At the r2SCAN meta-GGA level, the L12 Ni₃Ge(111) surface (Pm3̄m, no. 221) (4.1 Å thin film) shows a surface energy of 1.77 J/m².
According to r2SCAN meta-GGA, the TaMo₂(110) surface (P4/mmm, no. 123) (6.7 Å thin film) has a surface energy of 3.13 J/m².
At the optPBE-vdW level, the Ta₃Pt₄(110) surface (I4/mmm, no. 139) (9.5 Å thin film) (remark: doubtful: it includes the strain energy of another functional's geometry) shows a surface energy of 1.96 J/m².
At the DFT (PBEsol) level, the (110) surface of Pd3AuZn4 (P4/mmm) (4.1 Å film) shows a surface energy of 1.42 J/m².
According to WC, the Nb₂Ru₃Al(110) surface (P4/mmm, no. 123) (8.8 Å thin film) (remark: doubtful: it includes the strain energy of another functional's geometry) has a surface energy of 2.39 J/m².
According to optB86b-vdW, the TaZn₃(0001) surface (P6₃/mmc, no. 194) (15.5 Å thin film) (remark: doubtful: it includes the strain energy of another functional's geometry) has a surface energy of 1.99 J/m².
At the vdW-DF-cx level, the (010) surface of TiNbRu3Al (Amm2) (8.6 Å film) (remark: doubtful: it includes the strain energy of another functional's geometry) shows a surface energy of 2.99 J/m².
At the DFT (PBEsol) level, the (11-20) surface of AlNbCN (P3m1) (6.4 Å film) shows a surface energy of 1.71 J/m².
According to PET-OMat-S (machine-learned potential), the TiV₂Mo(110) surface (F4̄3m, no. 216) (4.3 Å thin film) has a surface energy of 2.10 J/m².
According to DFT (PBEsol), the Sc₂SnN(112̄0) surface (R3̄m, no. 166) (9.8 Å thin film) has a surface energy of 1.59 J/m².
At the DFT (PBEsol) level, the (010) surface of Ba2PdPH (P21/m) (4.4 Å film) shows a surface energy of 0.58 J/m².
According to DFT (PBEsol), the (100) surface of Cu8Si (I4/mmm) (3.8 Å film) has a surface energy of 1.90 J/m².
According to HSE06 hybrid DFT, the MgZrSe₂(101̄0) surface (P6₃/mmc, no. 194) (9.6 Å thin film) (remark: doubtful: it includes the strain energy of another functional's geometry) has a surface energy of 1.08 J/m².
According to DFT (PBEsol), the (110) surface of Hf2FeCu (P4/mmm) (4.4 Å film) has a surface energy of 1.80 J/m².
According to DFT (PBEsol), the Zn₂Al₃(112̄0) surface (P3̄m1, no. 164) (9.8 Å thin film) has a surface energy of 0.99 J/m².
At the EAM (force field) level, the Ag₅Cu₂(100) surface (C2/m, no. 12) (4.7 Å thin film) shows a surface energy of 1.09 J/m².
According to rev-vdW-DF2, the Ac₂S₂Te(101̄1) surface (P3̄m1, no. 164) (11.1 Å thin film) (remark: doubtful: it includes the strain energy of another functional's geometry) has a surface energy of 1.00 J/m².
According to r2SCAN meta-GGA, the PtPdTe₂Se₂(010) surface (Pc, no. 7) (13.0 Å thin film) has a surface energy of 0.28 J/m².
At the HSE06 hybrid DFT level, the Y₅AuSe₄(100) surface (I4/m, no. 87) (4.5 Å thin film) (remark: doubtful: it includes the strain energy of another functional's geometry) shows a surface energy of 0.94 J/m².
According to SevenNet-0 (machine-learned potential), the (001) surface of Ca8PtIn2 (C2/m) (13.5 Å film) has a surface energy of 0.41 J/m².
At the HSE06 hybrid DFT level, the CuAl₅(101) surface (P4/mmm, no. 123) (13.6 Å thin film) (remark: doubtful: it includes the strain energy of another functional's geometry) shows a surface energy of 1.14 J/m².
According to HISS+SOC, the HfRuPtSi₂(100) surface (I4̄m2, no. 119) (5.9 Å thin film) (remark: doubtful: it includes the strain energy of another functional's geometry) has a surface energy of 2.46 J/m².
According to HSE06 hybrid DFT, the Ni₆GeTe₂(100) surface (I4mm, no. 107) (3.7 Å thin film) (remark: doubtful: it includes the strain energy of another functional's geometry) has a surface energy of 1.18 J/m².
At the SevenNet-l3i5 (machine-learned potential) level, the MgPb₂Se₃(101̄0) surface (P3̄m1, no. 164) (7.2 Å thin film) shows a surface energy of 0.33 J/m².